Within HSE, rhombohedral Ga7P6Sb in R3m, No. 160 is found to have a calculated direct band gap of 0.681 eV.